N₂SnTi₄Zn (No. 187), neutral Ti self-interstitial, calculated in a cell of 32 atoms by DFT (LDA) => density of states within about 0.4 eV of the Fermi level 0.595 states/eV per atom
SnTe₄W (No. 74) by r²SCAN+rVV10 => density of states within about 0.4 eV of the Fermi level 0.488 states/eV per atom
ZnSiP2 (P3m1), Cu substituting for Zn, 25% Cu by DFT-PBE (remark: doubtful: the k-mesh, or the interpolation on it, may be too coarse) => density of states within about 0.4 eV of the Fermi level 0.220 states/eV per atom
O₅RuW (No. 51), Ta-on-W substitution, 1 out of 4 by r²SCAN+rVV10 => density of states within about 0.4 eV of the Fermi level 0.185 states/eV per atom
C₅Si₇ (No. 156), H-on-C substitution (site 5 of 5), 20% H-doped by DFT-PBEsol => density of states within about 0.4 eV of the Fermi level 0.126 states/eV per atom
Ti2SnN3Br (P4/mmm), neutral N vacancy (5-fold site), 28-atom cell by DFT-PBEsol => density of states within about 0.4 eV of the Fermi level 0.447 states/eV per atom
β-elemental tin by DFT-r2SCAN => density of states within about 0.4 eV of the Fermi level 0.445 states/eV per atom
covellite copper(II) sulphide (No. 194), neutral S vacancy defect (4-fold site), calculated in a cell of 36 atoms by DFT-r2SCAN => density of states within about 0.4 eV of the Fermi level 0.473 states/eV per atom
Al₄GaIn₃ (No. 6) by DFT (LDA) => density of states within about 0.4 eV of the Fermi level 0.399 states/eV per atom
Mg3Sn (P63/mmc), neutral Mg interstitial, 24-atom cell by DFT (LDA) => density of states within about 0.4 eV of the Fermi level 0.367 states/eV per atom
Cd2ZnO3 (P-3m1) by PBE+D3(BJ) => density of states within about 0.4 eV of the Fermi level 0.026 states/eV per atom
HfIr₂Si₄Ti (No. 6), Zn-on-Si substitution (site 4 of 4), with 12.5% zinc and +2% equibiaxial strain parallel to (001) in the ordered crystal's frame by DFT-PBEsol => density of states within about 0.4 eV of the Fermi level 0.505 states/eV per atom
IrPt₆Rh (No. 187), neutral Pt vacancy defect (site 1 of 2), calculated in a cell of 24 atoms by DFT-PBE (remark: doubtful: the cells may differ in a second way, such as a distortion that only some of them made, so their differences needn't come from the stated change) => density of states within about 0.4 eV of the Fermi level 1.210 states/eV per atom
GePt₄Si₃ (No. 6), Zn-on-Si substitution (site 1 of 3), 8.33% Zn-doped by DFT-PBE => density of states within about 0.4 eV of the Fermi level 0.243 states/eV per atom
RuCuAl4 (I422) by DFT-r2SCAN => density of states within about 0.4 eV of the Fermi level 0.443 states/eV per atom
Ge₅Sn (No. 156), Ga-on-Sn substitution, 1 out of 4 by DFT (LDA) => density of states within about 0.4 eV of the Fermi level 0.110 states/eV per atom